Computed values

Calculations on Mn2NiPt9 (P-3m1, #164) ((0001) in-plane biaxial strain of +2.4%) with HSE06 yield a density of states N(E) averaged over approximately EF ± 0.4 eV of 0.584 states/eV per atom, a degree of spin polarisation around EF of -8.70 % and a maximum site-projected spin moment of 4.406 Bohr magnetons.
With PBEsol, we obtain for LiK2BiCl6 (R3, #146) (same cell size and shape as LiAg2BiCl6) a minimum optical phonon frequency ω_min at the Γ point (imaginary modes negative) of 10.22 cm⁻¹, a mean electronic dielectric constant ε∞ of 3.563, a directionally averaged long-wavelength refractive index of 1.888 and a birefringence Δn (ne − no) of 0.018.
Calculations on MnZnSi (I4/mmm, #139) with PBEsol (remark: doubtful) yield a net magnetic moment μ of 0.11 μ_B/atom.
Calculations on Mg5Ag3 (Cmmm, #65) with PBEsol yield a ΔHf of -0.18 eV atom⁻¹.
With OFR2, we obtain for LaWF6 (Fm-3m) a ΔHf of -2.76 eV atom⁻¹.
With PBEsol, we obtain for CaGaIn5 (P4/mmm, #123) a ΔHf of -0.17 eV atom⁻¹.
Calculations on Pt7Ni (Fm-3m, #225) with LDA (remark: doubtful) yield a net magnetic moment μ of 0.19 μ_B/atom.
With HSE06, we obtain for CsIn4I5 (I4/m, #87) a calculated minimum direct band gap of 2.523 eV.
With HSE06, we obtain for MnFe3 (Pm-3m, #221) a net magnetic moment μ of 3.27 μ_B/atom.
With r2SCAN, we obtain for FeRu2In (R-3m) a c33 of 331.4 GPa, a c44 of 79.01 GPa, a highest Γ-point phonon frequency of the simulation cell of 239.7 cm⁻¹, a maximum site-projected spin moment of 3.289 Bohr magnetons, a Poisson's ratio from the Hill-averaged bulk and shear moduli of 0.318 and a speed of sound (longitudinal, polycrystalline) of 5.488 km s⁻¹.
With r2SCAN, we obtain for HfMg5 (Cmmm, #65) (remark: without LO-TO splitting) a maximum zone-center phonon frequency (no LO-TO splitting) of 266 cm⁻¹.
With PET-OMAD-S (machine-learned potential), we obtain for HfMoN2 (P-6) a mean atomic volume of 11.4 Å^3/atom.
Calculations on TiMo3S6Te2 (P3m1) (+1.5% biaxial strain in the (0001) plane) with rVV10 yield a density of states N(E) averaged over approximately EF ± 0.4 eV of 0.240 states/eV per atom, a total energy per atom referenced to zero strain of 5.779 meV/atom and an average in-plane stress (σxx + σyy)/2 (tensile > 0) of 2.875 GPa.
With r2SCAN, we obtain for Ba3SrAg4Te6 (Cm, #8) a mean atomic volume of 33.1 Å^3/atom.
With PBEsol, we obtain for ordered Cs1.5Li1.5As (R-3m, #166) a calculated minimum direct band gap of 1.457 eV.
Calculations on ScW (P4/nmm) (on the lattice of TiW) with PBEsol yield a density of states N(E) averaged over approximately EF ± 0.2 eV of 0.809 states/eV per atom, a mean Fermi speed of 3.886 10⁵ m/s, an unscreened plasma energy averaged over polarisation directions of 5.072 eV, an in-plane Drude plasma frequency of 5.515 eV, a Drude plasma frequency for light polarized along c of 4.040 eV and a bulk resistivity × MFP, directional mean of 9.993 10⁻¹⁶ Ω m².
Calculations on CdZn2HgSeTe3 (Cm, #8) with PET-OMAD-S (machine-learned potential) yield a S-wave velocity of the polycrystalline material of 1.645 km s⁻¹ and an elastic-constant Debye temperature TD of 177.8 K.
With M08-HX, we obtain for ordered Sn0.25Si0.75 (Imm2, #44) a calculated band-gap energy of 2.62 eV.
With r2SCAN, we obtain for Pb4GeSn3 (Cm) a density of 7.074 g/cm3, an average nearest-neighbor distance ⟨dNN⟩ of 2.808 Å, an a-axis lattice constant of 9.426 Å, a b of 9.438 Å, a c of 6.636 Å and a conventional unit cell angle β of 90.30 deg.
With r2SCAN+D3(BJ), we obtain for Li3MgZn6Al2 (R3m) a calculated band-gap energy of 0.00 eV.
Calculations on In4NAs2Bi (I-4, #82) with PBEsol (remark: without LO-TO splitting) yield a maximum zone-center phonon frequency (no LO-TO splitting) of 445 cm⁻¹.
Calculations on ZrNb3Al2C2 (P3m1, #156) with LDA (remark: doubtful: it includes the strain energy of another functional's geometry) yield a ΔHf of -0.61 eV atom⁻¹.
With DSH, we obtain for InSbS3 (Pmn21, #31) (same cell size and shape as BiSbS3) (remark: doubtful: a control may not isolate what it is meant to, or may not be quite as described) a calculated band-gap energy of 1.44 eV.
With HSE06, we obtain for Tl2In3P3S3 (Pm) (remark: without LO-TO splitting) a maximum zone-center phonon frequency (no LO-TO splitting) of 361 cm⁻¹.
Calculations on La2NiZn (R3m, #160) with PBEsol yield a c13 of 24.35 GPa, a c33 of 18.82 GPa, a c44 of 21.67 GPa, an unscreened plasma energy averaged over polarisation directions of 2.805 eV, an in-plane Drude plasma frequency of 3.037 eV and a Drude plasma frequency for light polarized along c of 2.271 eV.
Calculations on Cs2HgTe2 (I4/mmm) with r2SCAN+D3(BJ) yield a strong-absorption edge at α = 10 × 10⁴ cm⁻¹ of 3.098 eV, an optical reflectance for 589 nm light of 14.93 %, a n at 589 nm of 2.259, an Im(ñ) at 589 nm of 0.003, a n at 193 nm of 1.716 and an Im(ñ) at 193 nm of 1.379.
With r2SCAN, we obtain for ZnAl2SiN4 (I-42m) a mean atomic volume of 10.3 Å^3/atom.
With MGGAC, we obtain for KInO2 (P-3m1, #164) an electron effective mass m* of 0.34 m_0.
With LDA, we obtain for CsLaLuF7 (Amm2, #38) a calculated minimum direct band gap of 5.871 eV.
Calculations on BaPb2Te3 (P-3m1, #164) with r2SCAN yield a ΔHf of -1.02 eV atom⁻¹.
With r2SCAN+D3(BJ), we obtain for Pt3TeSSe4 (P3m1) (+2% biaxial strain in the (0001) plane, other dimensions held) a density of states N(E) averaged over approximately EF ± 0.2 eV of 0.225 states/eV per atom, a total energy per atom referenced to zero strain of 11.78 meV/atom and an average in-plane stress (σxx + σyy)/2 (tensile > 0) of 4.288 GPa.
With PBEsol, we obtain for Ga2Al2As3Sb (C2, #5) a K0 of 65 GPa.